First-principles data

| Crystal | Space group | System | Functional | Remark | Result |
|---|---|---|---|---|---|
| AuCuIn | F-43m | using the AuAgIn cell parameters | DFT-r2SCAN | - | electronic density of states near the Fermi level (within about 0.2 eV) 0.419 states/eV per atom; Fermi velocity averaged over the Fermi surface 10.37 10⁵ m/s |
| tetragonal Pt2Si | - | -1.5% equibiaxial strain in (001) | PW91 | - | electronic density of states near the Fermi level (within about 0.2 eV) 0.235 states/eV per atom; Fermi velocity averaged over the Fermi surface 11.20 10⁵ m/s |
| alpha-Ta2C | P-3m1 | - | DFT-r2SCAN | - | electronic density of states near the Fermi level (within about 0.2 eV) 0.220 states/eV per atom; direction-averaged Drude plasma frequency 3.809 eV; basal-plane Drude plasma energy ħω_p 3.665 eV; c-axis Drude plasma frequency 4.083 eV; ρ × λ (directional average) 22.43 10⁻¹⁶ Ω m²; ρλ figure of merit for basal-plane transport 24.08 10⁻¹⁶ Ω m² |
| LaMg2Ge2 | P-3m1 | - | WC | - | electronic density of states near the Fermi level (within about 0.2 eV) 0.546 states/eV per atom |
| Nb2RuCu | I4/mmm | - | revPBE | - | electronic density of states near the Fermi level (within about 0.2 eV) 0.773 states/eV per atom; Fermi velocity averaged over the Fermi surface 4.489 10⁵ m/s |
| D03 Cu3Al | - | at 10 GPa | DFT-PBEsol | - | electronic density of states near the Fermi level (within about 0.2 eV) 0.259 states/eV per atom; Fermi velocity averaged over the Fermi surface 11.82 10⁵ m/s; direction-averaged Drude plasma frequency 9.332 eV; ρ × λ (directional average) 6.830 10⁻¹⁶ Ω m² |
| TiAu2Al | Fm-3m | using the ScAu2Al cell parameters | WC | - | electronic density of states near the Fermi level (within about 0.2 eV) 0.611 states/eV per atom |
| LiNi2Si | Fm-3m | - | WC | - | electronic density of states near the Fermi level (within about 0.2 eV) 0.577 states/eV per atom; Fermi velocity averaged over the Fermi surface 5.134 10⁵ m/s |
| WZrTi2N2 | Amm2 | using the HfZrTi2N2 cell parameters | DFT-r2SCAN | - | electronic density of states near the Fermi level (within about 0.2 eV) 0.554 states/eV per atom; direction-averaged Drude plasma frequency 3.049 eV; ρ × λ (directional average) 16.55 10⁻¹⁶ Ω m² |
| YPt5 | P6/mmm | - | AM05 | - | electronic density of states near the Fermi level (within about 0.2 eV) 0.680 states/eV per atom |
| PtCu | P-6m2 | - | DFT-PBEsol | doubtful | electronic density of states near the Fermi level (within about 0.2 eV) 0.426 states/eV per atom |
| delta-AuSn | - | - | DFT-PBEsol | - | electronic density of states near the Fermi level (within about 0.2 eV) 0.326 states/eV per atom; Fermi velocity averaged over the Fermi surface 11.49 10⁵ m/s; direction-averaged Drude plasma frequency 7.385 eV; basal-plane Drude plasma energy ħω_p 7.612 eV; c-axis Drude plasma frequency 6.909 eV; ρ × λ (directional average) 10.83 10⁻¹⁶ Ω m² |